We ran HSE06 on NbVAu$_{10}$ (No. 12) (remark: not the ground state; doubtful: the cells may be in different spin or electronic states, so their differences needn't come from the stated change) and found that its E$_{mix}$ (ref. NbAu$_5$ and VAu$_5$, both Cmmm) is -14.79 meV/atom.